reaction H2* → 2 H* on Al-terminated Al3Ta(110) precovered with 10.0 C per nm², 1.4 nm² surface supercell by r2SCAN+rVV10//rev-vdW-DF2 (remark: the same calculation in rev-vdW-DF2 missed its lab check on clean surfaces' barriers; the surface itself rearranges; counts from the reactant's rearranged layer; may include a further rebuilding of the surface; a lower path may have been missed) => energy of the transition state relative to the gas-phase reactant 0.28 eV
OH on Se's site in free-standing monolayer SnSe (puckered) by rev-vdW-DF2 (remark: a carrier spreads over the cell; one charge is never the lowest in HSE06 (negative U); such values missed their lab check) => transition level above valence band (+1/0) 0.71 eV, transition level below conduction band (+1/0) 0.30 eV, transition level relative to the vacuum level (+1/0) -3.82 eV, transition level above valence band (0/-1) 0.75 eV, transition level below conduction band (0/-1) 0.26 eV, transition level relative to the vacuum level (0/-1) -3.78 eV
SiFN(CH3)2(a) → SiN(CH3)2(a) + F(a) on CoSi2(110)-Co/Si by rev-vdW-DF2 => Si-F distance in the transition state (breaking bond) 1.93 Å, magnitude of the transition state's imaginary frequency (rigid slab) 122 cm-1, net Bader charge on the adsorbate in the transition state -0.25 e, zero-point correction to the forward barrier -0.07 eV
one Ne atom on free-standing monolayer 1H-MoSe2 with one Se vacancy in the upper face by HSE06-D3(BJ) on r2SCAN+rVV10 geometries (remark: r2SCAN+rVV10 missed its lab check on the few such cases measured; new bonds form within the sheet) => energy relative to the free gas (in its well within the opening) 1.84 eV
baddeleyite (ZrO2), Ca dopant on a Zr site complexed with a Si dopant on a Zr site, charge -2, C1 symmetry, local vibrational mode: the highest of 3, mainly a stretch of O-Si by PBEsol at r2SCAN's lattice (remark: its lab check passed, but had no case like this) => harmonic wavenumber 946 cm-1
aqueous conversion of [Fe(C6H5O2)(H2O)4]⁺ (octahedral, quintet, ligand bound by 1 phenolic O and 1 phenolic OH, protonated at coordinated phenolic O) to [Fe(C6H5O2)(H2O)3]⁺ (trigonal bipyramidal, quintet, ligand bound by 1 phenolic O and 1 phenolic OH, protonated at coordinated phenolic O), balanced by liquid water; ligand, in any protonation state: catecholate by ωB97M-V/SMD//B3LYP-D4 with no outer waters (remark: not checked against measurements) => standard Gibbs energy change at 25 °C 13.0 kJ/mol
gaseous Li(Me-amd), name: (N,N'-dimethylacetamidinato)lithium by G0W0@ωB97X-D3(BJ)//ωB97X-D3(BJ) => binding energy of occupied level 1 (counted from the highest, with levels of like energy grouped) 7.0 eV
gaseous ZrMeF3, name: trifluoro(methyl)zirconium by G0W0@ωB97X-D3(BJ)//ωB97X-D3(BJ) (remark: not checked against measurements) => binding energy of occupied level 7 (counted from the highest, with levels of like energy grouped) 35.0 eV, binding energy of occupied level 8 (counted from the highest, with levels of like energy grouped) 35.9 eV, binding energy of occupied level 9 (counted from the highest, with levels of like energy grouped) 39.0 eV, binding energy of occupied level 10 (counted from the highest, with levels of like energy grouped) 40.2 eV
amorphous Al2O3 with an areal fluorine density of 7.2 atoms/nm², etch step HBr(g) → Br (on 1 Al) + H (on 1 O), with the surface's O-Al and O-Al parted (HBr splitting its H-Br bond, starting over Al and O), 1.11 nm² supercell by r2SCAN+rVV10 (remark: not checked against measurements; a lower path may exist; a surface atom is also pulled from its site; one patch of a glass that a learned potential made; the surface is metastable, as it has a lower form) => activation barrier (from the adsorbed state) 0.38 eV, transition-state energy (relative to the separated reactants) -0.26 eV, reverse barrier 0.88 eV
wurtzite AlN, Re dopant on an Al site, spin magnetic moments of 1 and 0 μB in charge states +1 and 0, respectively by HSE06 (remark: from an extrapolated curve; such barriers missed their lab check, and real ones can be far lower) => classical capture barrier from the configuration-coordinate curves (hole capture at charge 0) 2.17 eV
intragranular diffusion of Pd in bulk Rh by PBEsol (remark: the same calculation in r2SCAN missed its lab check) => migration barrier of the pair of substitutional Pd and a vacancy on Rh sites 2.00 eV
the aqueous cleavage of the Si-Si bond of SiH3-SiH3 (a cluster model of silicon) by F⁻, 4 further explicit waters, etchant at 1 mol/L, associative path by ωB97M-V/SMD//B3LYP-D4 (remark: this method missed its lab check; no saddle was found, so a constrained structure stands in for it) => electronic energy of the second transition state relative to the separated reactants (Si-Si breaks) 42.4 kJ/mol, electronic energy of the third transition state relative to the separated reactants (Si-O forms) 38.0 kJ/mol
InGaZnO4 (amorphous, quench rate = 270 K/ps), Zn atom (bonded to 4 O; to 5 O without the defect; 3.92 Å from the defect) at an O vacancy (charge +2; the missing O was bonded to 1 In, 1 Ga and 1 Zn; nearest metals Zn at 1.9 Å, In at 2.2 Å, Zn at 2.5 Å, Ga at 3.1 Å and Zn at 3.4 Å) by r²SCAN (remark: not checked against measurements; a learned potential made the glass; includes a lasting rearrangement of the glass; without the cell's charged background, about 0.2 eV higher per unit of positive charge; with the core hole its sign may differ) => initial-state Zn 1s binding-energy shift (relative to its element's mean in the defect-free film) 0.35 eV, initial-state Zn 1s binding-energy shift (relative to the same atom without the defect) 0.57 eV
(101) surface of α-cristobalite SiO2 with 4.9 Q³ silanols per nm², reaction O-H* + Ti(OtBu)4 → O-Ti(OtBu)3* + tBuOH (first ligand exchange), 1.63 nm² surface cell by r2SCAN+rVV10 (remark: charges from the smooth valence density) => Bader charge of the reacting H atom at the transition state 0.66 e, Bader charge of the reacting Ti atom at the transition state 2.26 e
bare, unpassivated (110) RuAl, surface Ru atom (bonded to 6 Al and 4 Ru, and to Ru of the adsorbate; 0.1 Å above the adsorbate-free surface's top heavy atom; Ru-Al 2.53 to 2.63 Å, Ru-Ru 2.98 to 3.10 Å, Ru-adsorbate Ru 3.02 Å) beside intact adsorbed (benzene)(1,3-cyclohexadiene)ruthenium, areal coverage of 1.00 per square nanometer by PBEsol ΔSCF on r2SCAN+rVV10 geometries (remark: its lab check passed, but had no case like this; partly dissociated, with a bond stretched by over 18%; at best metastable, as a reacted form is lower) => core-level Ru 3d5/2 binding-energy shift (relative to the substrate's own line) 0.00 eV
Mg substituting for Mo at the coincidence interface of tetragonal MoSi2(110) with Ti-terminated TiN(111), Mo replaced by a solute atom 3.5 Å from the interface, coverage one solute per 0.71 nm², 4 and 9 surface cells matched, relative rotation 0.1°, TiN strained 0.9% and 0.6% by r²SCAN (remark: not checked against measurements; an idealized interface, with no sites tried inside the TiN) => segregation energy from a substitutional site in bulk MoSi2 (negative if bound) 0.08 eV
gaseous SnCl(OH), name: chloro(hydroxo)tin by G0W0@ωB97X-D3(BJ)//ωB97X-D3(BJ) => binding energy of occupied level 1 (counted from the highest, with levels of like energy grouped) 10.3 eV
wurtzite GaN, In dopant on a Ga site complexed with a Mn dopant on a Ga site, charge +2, spin 1, about C1 symmetry, nucleus: Mn with 4 N at 1.78 to 1.82 Å, part of the defect and with the most spin by DD-PBE0 on HSE06 geometries => net spin on the atom (in its Voronoi cell) 2.077 electrons
CH2CH on the Si/Ti-terminated (0001) surface of Ti5Si3 by r2SCAN+rVV10//rev-vdW-DF2 (remark: the same calculation in rev-vdW-DF2 missed its lab check; run without spin, with rev-vdW-DF2's change with spin added; the program warned about an electronic state; some starts fell apart, so it may be short-lived) => formation energy (against CH4(g) and H2(g)) 0.84 eV
an O vacancy with added 2 H near the interface of amorphous ZrO2 on amorphous SiO2, 1.2 Å into the amorphous ZrO2 from interface 1 by HSE06 (remark: one site in one model; a metastable level; this method missed its lab check) => transition level above valence band of amorphous ZrO2 (+2/+1) 4.23 eV, transition level above valence band of amorphous ZrO2 (+1/0) 2.68 eV
polar Pca2₁ phase of Hf0.5Zr0.5O2 with 6.25 cat.% Lu and compensating vacancies on 1.56% of O sites, (111) epitaxial film, biaxial strain of +2%, alloy modelled by one Hf15Zr15Lu2O63 SQS, spatially uniform switching by oxygen transit through the metal planes, via Pbcm by HSE06 on r2SCAN+rVV10 geometries (remark: not checked against measurements) => switching barrier 190.3 meV per formula unit
the gas-phase protolysis SiCl(CH3)2(OH) + H2O → SiCl(CH3)(OH)2 + CH4 by transition-state theory with Eckart tunneling on ωB97M-V//ωB97X-D3(BJ) (remark: this method missed its lab check on rates) => log10 of the reaction probability per collision (100 °C, high-pressure limit) -27.9, log10 of the reaction probability per collision (200 °C, high-pressure limit) -23.3, log10 of the reaction probability per collision (300 °C, high-pressure limit) -20.3, log10 of the reaction probability per collision (400 °C, high-pressure limit) -18.1
amorphous InGaZnO_x (In/Ga/Zn molar ratio 3/2/1), O atom (bonded to 1 In, 2 Ga and 1 Zn; 3.33 Å from the defect) at interstitial H (charge +1; as a hydroxyl; nearest metals Ga at 2.4 Å, Zn at 2.5 Å, Ga at 2.8 Å, Zn at 2.9 Å and Ga at 3.1 Å) by LAK on r2SCAN geometries (remark: such values missed their lab check; a learned potential made the glass) => quadrupole coupling C_Q of ¹⁷O -2.13 MHz
the aqueous cleavage of the Si-O bond of Si(OH)F2-OH by H2F3⁻, 3 further explicit waters, etchant at 1 mol/L, an alternative to the lowest path found, associative path by ωB97M-V/C-PCM//B3LYP-D4 (remark: this method missed its lab check) => Gibbs energy barrier at 25 °C (largest rise from the reactants or any minimum reached first) 35.5 kJ/mol
bare Cu(100) surface, surface Cu atom (bonded to 8 Cu, and to C of the adsorbate; 0.1 Å above the adsorbate-free surface's top heavy atom; one of 2 alike) beside the adsorbed product of the step AlMe3 → AlMe2* + Me*, areal coverage of 0.99 per square nanometer by PBEsol ΔSCF on r2SCAN+rVV10 geometries (remark: its lab check passed, but had no case like this; the product may have lower forms) => core-level Cu 2p3/2 binding energy (from the Fermi level, calibrated to one measured line) 932.57 eV, core-level Cu 2p3/2 binding-energy shift (relative to the substrate's own line) -0.24 eV
the gas-phase dissociative ionization e⁻ + SnH3(hmds) → SnH2(hmds)⁺ + H + 2 e⁻, hmds: bis(trimethylsilyl)amido by ωB97M-V//ωB97X-D3(BJ) (remark: not checked against measurements) => thermochemical threshold energy at 0 K 9.61 eV
VN (P-6m2), Si dopant on a N site by optB86b-vdW on r2SCAN geometries (remark: not checked against measurements) => solution energy (against bulk Si and N2) 6.76 eV
bulk crystalline MnCl2 (R-3m), etch reaction MnCl2(s) + CNCH3(g) → MnCl2(CNCH3)(g) by RPBE//r2SCAN+rVV10 (remark: only r2SCAN+rVV10 has a lab check's verdict) => overall reaction energy per atom removed 0.09 eV
Zn interstitial near the amorphous HfO2/amorphous In3GaZn2O8 interface, 7.0 Å into the amorphous In3GaZn2O8 from interface 2, bonded to 4 O at charge +2, Fermi level at the VBM of amorphous In3GaZn2O8, against hcp Zn by HSE06 (remark: one site in one model; a hybrid's energy for a metal is a doubtful reference; not checked against measurements) => formation energy (charge +2) -4.80 eV
zinc-blende GaP (F-43m), vacancy of P, net spin 0 μB at charge +3 and 1 μB at charge +2 by HSE06 (remark: one charge is never the lowest (negative U); such barriers missed their lab check, and real ones can be far lower) => classical capture barrier from the configuration-coordinate curves (hole capture at charge +2) 0.02 eV, Marcus capture barrier (hole capture at charge +2) 0.01 eV
RuO4 adsorbed on Si(110), with one H on each top Si atom, coverage 0.80 per nm², reacted: split into RuO3H (with H from the surface, on Si) and O (on Si), 1 Ru-O bond opened by ωB97M-V//r2SCAN+rVV10 (remark: not checked against measurements; other products may be lower) => reactive adsorption energy from the gas (negative if exothermic) -7.85 eV
vacuum-separated Hf0.5Zr0.5O2 (001) slab containing 6 cation planes and constructed from the non-centrosymmetric orthorhombic structure (space group Pca2_1), polar along c, Hf and Zr alternating plane by plane, 1×2 supercell, 2 OH⁻ added to the positive end and 2 H⁺ added to the negative end of the polarization, 2 Lu replacing Hf and 1 missing O per 53 Å² cell, dopants placed in the outermost cation layer at the negative end by r2SCAN on r2SCAN+rVV10 geometries (remark: not checked against measurements) => solution energy (taking up bixbyite Lu2O3 and giving off monoclinic HfO2) -0.228 eV per Lu